DFT results

Task: estimate the r²SCAN on r²SCAN+rVV10 geometries result for a surface Al atom (bonded to 5 O; 1.5 Å below the adsorbate-free surface's top heavy atom) beside reacted CF2 (split into CF (on Al and O) and F (on Al)) on pristine α-Al2O3(0001) (coverage 0.73 per nm²) (remark: other products may be lower).
Answer: Bader charge of Al (ground state) 2.50 e and Bader charge of Al (with the core hole, counting its charge) 2.96 e